Computed values

crystal & symmetry & case & functional & remark & result \\
\hline
CuPt-type In$_{0.5}$Al$_{0.5}$P & - & -1% biaxial strain in the (0001) plane & SCAN+rVV10 & - & E$_{strain}$ 2.752 meV atom⁻¹; mean in-plane normal stress in the tension-positive convention -1.795 GPa \\
GaInPAs & P3m1 & +0.8% biaxial strain in the (10-10) plane & PBEsol & - & E$_{strain}$ 1.088 meV atom⁻¹; mean in-plane normal stress in the tension-positive convention 0.949 GPa \\
AlGaAsSb & R3m & -3% biaxial strain in the (0001) plane & PBEsol & - & E$_{strain}$ 20.08 meV atom⁻¹; mean in-plane normal stress in the tension-positive convention -4.161 GPa \\
RbLi2SbBr6 & R-3 & -1.6% biaxial strain in the (0001) plane & LDA & - & E$_{strain}$ 2.096 meV atom⁻¹; mean in-plane normal stress in the tension-positive convention -0.679 GPa \\
C54 TiSi2 & Fddd & +2.4% uniaxial strain along [001], other dimensions held & SCAN+rVV10 & doubtful & E$_{strain}$ 10.10 meV atom⁻¹ \\
K2NiF4-type C2S & - & +2.4% uniaxial strain along [110], other dimensions held & r2SCAN & - & E$_{strain}$ 6.232 meV atom⁻¹; σ$_{uniaxial}$ (tensile > 0) 7.607 GPa \\
ordered Ga$_{0.5}$Al$_{0.5}$N & P4/nmm & +4.5% shear strain between [110] and [001] & r2SCAN & - & E$_{strain}$ 15.30 meV atom⁻¹; shear component of the stress tensor 12.30 GPa \\
Ga4B2As3Sb3 & P3m1 & +1.5% biaxial strain in the (0001) plane, other dimensions held & B1WC & - & E$_{strain}$ 4.733 meV atom⁻¹; mean in-plane normal stress in the tension-positive convention 2.347 GPa \\